Compound & Case & Method & Remark & Result \\
\hline
Zn_Ga near the Si₃N₄/GaN polar-face interfaces & 3.5 Å into the GaN from its (0001) gallium-face interface with Si₃N₄ (interface 1) & TASK & one site in one model; the same calculation in HSE06 missed its lab check & transition level above valence band of GaN (0/-1) 0.02 eV \\
Ga vacancy near the interface of a SiO₂ layer on a GaN(11̄00) substrate & 1.5 Å from interface 2 on the GaN side, site with 4 N neighbors & hybrid DFT (HSE06) & one site in one model; a metastable level; the defect moves or rebonds away from this site; this method missed its lab check & transition level above valence band of GaN (+3/+2) 0.81 eV; transition level below conduction band of GaN (+3/+2) 2.40 eV; transition level above valence band of amorphous SiO2 (+3/+2) 2.09 eV; transition level below conduction band of amorphous SiO2 (+3/+2) 5.39 eV; transition level above valence band of GaN (+3/0) 0.79 eV; transition level above valence band of GaN (+2/+1) 0.65 eV \\
an N vacancy near the interface of Al2O3 on GaN(0001) & 0.9 Å into the GaN from interface 2, the N face, (000-1), of GaN against Al2O3 & TASK & one site in one model; the same calculation in HSE06 missed its lab check & transition level above valence band of GaN (+1/0) 3.03 eV \\